crystal  space group  case  functional  remark  volumetric strain [%]
Al3 In2 N1 P4  R3m, rhombohedral  6 GPa  DFT-PBEsol  -  -6.150
chromium molybdenum nitride CrMoN2  P-3m1, trigonal  2 GPa  DFT-PBE  doubtful  -0.564
rubidium scandium titanium oxide RbScTi2O6  I-42m, tetragonal  2.5 GPa  DFT-r2SCAN  -  -1.270
La1 Mn1 P1 S1  P4/nmm, tetragonal  4 GPa  DFT-PBEsol  -  -3.245